Computed values

HSE06 on r2SCAN geometries predicts that an H atom (neighbours In at 1.94 Å (which has 5 O), In at 2.03 Å (5 O); nearest O at 2.48 and 2.59 Å) at an O vacancy holding one H (charge +1; as H on metal; the missing O was bonded to 4 In; nearest metals In at 2.0 Å, In at 2.1 Å, In at 2.4 Å, In at 2.4 Å and In at 3.7 Å) in amorphous In2O3 (remark: such values missed their lab check, which had only other elements; a learned potential made the glass) has a ²H NMR quadrupolar coupling parameter C_Q of 0.047 MHz and an EFG asymmetry parameter η of 0.15. HSE06 on r2SCAN geometries gives an H atom (of a hydroxyl; nearest O at 1.002 and 1.69 Å; its O has In at 2.09 Å (which has 6 O), In at 2.15 Å (6 O)) at interstitial H (charge +1; as a hydroxyl; nearest metals In at 2.5 Å, In at 2.5 Å, In at 3.0 Å, In at 3.0 Å and In at 3.0 Å) in amorphous oxide with a metal composition of In:Ga:Zn = 5:1:3 (remark: such values missed their lab check, which had only other elements; a learned potential made the glass) a ²H NMR quadrupolar coupling parameter C_Q of 0.190 MHz and an EFG asymmetry parameter η of 0.12. HSE06 on r2SCAN geometries predicts that an H atom (neighbours Zn at 1.70 Å (which has 3 O), Zn at 1.71 Å (3 O); nearest O at 2.87 and 2.87 Å) at an O vacancy holding one H (charge +1; as H on metal; the missing O was bonded to 1 Ga and 3 Zn; nearest metals Zn at 1.7 Å, Zn at 1.9 Å, Zn at 2.1 Å, Ga at 2.7 Å and In at 3.5 Å) in amorphous In-Ga-Zn oxide (In:Ga:Zn = 1:2:1) (remark: such values missed their lab check, which had only other elements; a learned potential made the glass) has a ²H NMR quadrupolar coupling parameter C_Q of 0.050 MHz and an EFG asymmetry parameter η of 0.72. HSE06 on r2SCAN geometries predicts that an H atom (neighbours Zn at 1.63 Å (which has 3 O), In at 2.09 Å (5 O), In at 2.44 Å (5 O); nearest O at 2.63 and 2.75 Å) at an O vacancy holding one H (charge +1; as H on metal; the missing O was bonded to 3 In and 1 Zn; nearest metals Zn at 1.8 Å, In at 2.2 Å, In at 2.3 Å, In at 2.5 Å and Zn at 3.0 Å) in am-InGaZnO4 (remark: such values missed their lab check, which had only other elements; a learned potential made the glass) has a ²H NMR quadrupolar coupling parameter C_Q of 0.054 MHz and an EFG asymmetry parameter η of 0.45. HSE06 on r2SCAN geometries gives an H atom (neighbours Ga at 1.53 Å (which has 4 O); nearest O at 2.70 and 2.73 Å; H at 2.10 Å) at an O vacancy holding two H (charge 0; as two H on metals; the missing O was bonded to 1 In and 2 Ga; nearest metals Ga at 2.1 Å, Ga at 2.4 Å, In at 2.5 Å, Ga at 2.9 Å and Ga at 3.3 Å) in amorphous oxide with a metal composition of In:Ga:Zn = 1:4:1 (remark: such values missed their lab check, which had only other elements; a learned potential made the glass) a ²H NMR quadrupolar coupling parameter C_Q of 0.084 MHz and an EFG asymmetry parameter η of 0.05. HSE06 on r2SCAN geometries gives an H atom (of a hydroxyl; nearest O at 0.982 and 1.79 Å; its O has Zn at 2.07 Å (which has 5 O), Zn at 2.24 Å (4 O), In at 2.27 Å (6 O)) at interstitial H (charge -1; as a hydroxyl; nearest metals Zn at 2.3 Å, Zn at 2.4 Å, Ga at 2.5 Å, Ga at 2.6 Å and In at 2.6 Å) in amorphous oxide with a metal composition of In:Ga:Zn = 3:1:1 (remark: such values missed their lab check, which had only other elements; a learned potential made the glass; it may ionize in a larger cell; metals trap two of the electrons, and in HSE06 such forms are almost never as stable as charge +1) a ²H NMR quadrupolar coupling parameter C_Q of 0.240 MHz and an EFG asymmetry parameter η of 0.05. LAK on r2SCAN geometries gives an H atom (neighbours In at 1.84 Å (which has 4 O), In at 2.05 Å (6 O); nearest O at 2.36 and 2.69 Å) at an O vacancy holding one H (charge +1; as H on metal; the missing O was bonded to 4 In; nearest metals In at 2.1 Å, In at 2.2 Å, In at 2.3 Å, In at 2.6 Å and In at 3.5 Å) in amorphous oxide with a metal composition of In:Ga:Zn = 10:1:1 (remark: such values missed their lab check, which had only other elements; a learned potential made the glass) a ²H NMR quadrupolar coupling parameter C_Q of 0.062 MHz and an EFG asymmetry parameter η of 0.17. LAK on r2SCAN geometries gives an H atom (neighbours Zn at 1.68 Å (which has 3 O), Zn at 1.77 Å (3 O); nearest O at 2.67 and 2.90 Å) at an O vacancy holding two H (charge +2; as one H on metal and a hydroxyl; the missing O was bonded to 4 Zn; nearest metals Zn at 2.1 Å, Zn at 2.2 Å, Zn at 2.3 Å, Zn at 2.8 Å and Zn at 3.7 Å) in amorphous oxide of Ga and Zn in the atomic ratio 1:5 (remark: such values missed their lab check, which had only other elements; a learned potential made the glass) a ²H NMR quadrupolar coupling parameter C_Q of 0.045 MHz and an EFG asymmetry parameter η of 0.66. r²SCAN gives an H atom (neighbours In at 1.88 Å (which has 5 O), In at 1.93 Å (4 O); nearest O at 2.52 and 2.66 Å) at interstitial H (charge -1; as H on metal; nearest metals In at 1.9 Å, In at 1.9 Å, In at 2.9 Å, Zn at 3.3 Å and Ga at 3.4 Å) in amorphous In-Ga-Zn oxide (In:Ga:Zn = 2:1:1) (remark: such values missed their lab check, which had only other elements; a learned potential made the glass; usually not the lowest form at this charge) a ²H NMR quadrupolar coupling parameter C_Q of 0.069 MHz and an EFG asymmetry parameter η of 0.09. HSE06 on r2SCAN geometries gives an H atom (of a hydroxyl; nearest O at 1.030 and 1.49 Å; its O has Zn at 1.95 Å (which has 4 O), Zn at 1.99 Å (4 O), Zn at 2.04 Å (4 O)) at interstitial H (charge +1; as a hydroxyl; nearest metals Zn at 2.4 Å, Zn at 2.6 Å, Zn at 2.6 Å, Zn at 2.6 Å and Zn at 2.7 Å) in amorphous oxide of In and Zn in the atomic ratio 1:2 (remark: such values missed their lab check, which had only other elements; a learned potential made the glass; the structure isn't a minimum in HSE06) a ²H NMR quadrupolar coupling parameter C_Q of 0.133 MHz and an EFG asymmetry parameter η of 0.03. r²SCAN predicts that an H atom (of a hydroxyl; nearest O at 0.970 and 1.98 Å; its O has Zn at 1.89 Å (which has 4 O), Zn at 2.04 Å (5 O), In at 2.30 Å (6 O)) at interstitial H (charge +1; as a hydroxyl; nearest metals Zn at 2.3 Å, Zn at 2.4 Å, Ga at 2.5 Å, In at 2.9 Å and In at 2.9 Å) in amorphous oxide with a metal composition of In:Ga:Zn = 2:1:3 (remark: such values missed their lab check, which had only other elements; a learned potential made the glass) has a ²H NMR quadrupolar coupling parameter C_Q of 0.281 MHz and an EFG asymmetry parameter η of 0.03. r²SCAN gives an H atom (of a hydroxyl; nearest O at 0.973 and 2.33 Å; its O has Ga at 2.08 Å (which has 5 O), In at 2.23 Å (6 O), In at 2.33 Å (5 O)) at interstitial H (charge +1; as a hydroxyl; nearest metals Ga at 2.5 Å, In at 2.7 Å, Ga at 2.8 Å, Zn at 2.8 Å and In at 2.9 Å) in amorphous oxide with a metal composition of In:Ga:Zn = 2:2:1 (remark: such values missed their lab check, which had only other elements; a learned potential made the glass) a ²H NMR quadrupolar coupling parameter C_Q of 0.272 MHz and an EFG asymmetry parameter η of 0.03. r²SCAN predicts that an H atom (of a hydroxyl; nearest O at 0.975 and 2.16 Å; its O has Zn at 1.94 Å (which has 4 O), Zn at 2.11 Å (4 O), In at 2.30 Å (6 O)) at interstitial H (charge +1; as a hydroxyl; nearest metals Zn at 2.3 Å, Zn at 2.5 Å, Zn at 2.5 Å, In at 2.6 Å and In at 2.7 Å) in amorphous oxide with a metal composition of In:Ga:Zn = 3:1:2 (remark: such values missed their lab check, which had only other elements; a learned potential made the glass) has a ²H NMR quadrupolar coupling parameter C_Q of 0.265 MHz and an EFG asymmetry parameter η of 0.01. HSE06 on r2SCAN geometries gives an H atom (of a hydroxyl; nearest O at 0.994 and 1.68 Å; its O has In at 2.18 Å (which has 6 O), In at 2.23 Å (6 O), In at 2.30 Å (5 O)) at interstitial H (charge -1; as a hydroxyl; nearest metals In at 2.7 Å, In at 2.7 Å, In at 2.7 Å, In at 2.8 Å and In at 2.9 Å) in amorphous oxide of In and Ga in the atomic ratio 3:1 (remark: such values missed their lab check, which had only other elements; a learned potential made the glass; it may ionize in a larger cell; metals trap two of the electrons, and in HSE06 such forms are almost never as stable as charge +1) a ²H NMR quadrupolar coupling parameter C_Q of 0.205 MHz and an EFG asymmetry parameter η of 0.04. LAK on r2SCAN geometries gives an H atom (of a hydroxyl; nearest O at 0.968 and 2.79 Å; its O has Zn at 2.09 Å (which has 4 O), In at 2.32 Å (6 O), In at 2.39 Å (5 O)) at interstitial H (charge +1; as a hydroxyl; nearest metals Zn at 2.6 Å, In at 2.7 Å, In at 2.7 Å, In at 2.9 Å and Zn at 2.9 Å) in amorphous oxide with a metal composition of In:Ga:Zn = 5:1:6 (remark: such values missed their lab check, which had only other elements; a learned potential made the glass) a ²H NMR quadrupolar coupling parameter C_Q of 0.305 MHz and an EFG asymmetry parameter η of 0.03. LAK on r2SCAN geometries gives an H atom (neighbours Zn at 1.58 Å (which has 3 O), Ga at 1.98 Å (4 O); nearest O at 2.44 and 2.53 Å) at an O vacancy holding one H (charge -1; as H on metal; the missing O was bonded to 2 Ga and 1 Zn; nearest metals Zn at 1.9 Å, Ga at 2.0 Å, Ga at 2.7 Å, Ga at 3.2 Å and In at 3.4 Å) in amorphous oxide with a metal composition of In:Ga:Zn = 1:3:2 (remark: such values missed their lab check, which had only other elements; a learned potential made the glass; metals trap two of the electrons, and in HSE06 such forms are almost never as stable as charge +1) a ²H NMR quadrupolar coupling parameter C_Q of 0.065 MHz and an EFG asymmetry parameter η of 0.29.